r2SCAN meta-GGA predicts that Cu₃AsTe₄ (Pmn2₁) (+1.5% (001) biaxial strain) has a longest distance from Te to its first shell of neighbours of 2.717 Å and a strain normal to the (001) plane of -0.937 %.

BEEF-vdW gives Co3Ni3Pt2 (R3m) a density of states within about 0.2 eV of the Fermi level of 1.477 states/eV per atom, a spin polarisation near the Fermi level of -78.38 % and a largest spin moment on one atom of 1.938 μB.

PET-OMat-S (machine-learned potential) predicts that CuFeBr2I2 (P1) (-2% biaxial strain in the (010) plane) has a volume of 34.9 Å³/atom.

HSE06 hybrid DFT predicts that AgRuNi₂C (P4/mmm) has a bulk modulus of 221 GPa.

HISS+SOC predicts that ScAl₆BN₈ (P3m1) has a theoretical band gap of 4.44 eV.

AM05 predicts that Ti₂P (Pnma) has a theoretical band gap of 0.00 eV.

r2SCAN meta-GGA gives HfTi₂VN₄ (Cm) an energy of formation of -1.74 eV/atom.

vdW-DF-cx gives SrWAs3 (C2/m) a density of states within about 0.2 eV of the Fermi level of 0.429 states/eV per atom.

r2SCAN meta-GGA gives monoclinic Y₂O₃ (C2/m) (under 5 GPa) (remark: doubtful) a hole mass (harmonic mean over directions) of 1.420 m_e.

vdW-DF-cx gives Ba2Ag2S2Se (C2/m) a theoretical band gap of 1.04 eV.

optB88-vdW predicts that LiGaO₂ (R-3m) (remark: doubtful) has a hole mass (harmonic mean over directions) of 1.434 m_e.

DFT (PBEsol) predicts that Zr6CrAs2 (P-62m) (at 10 GPa) has a volume of 17.7 Å³/atom.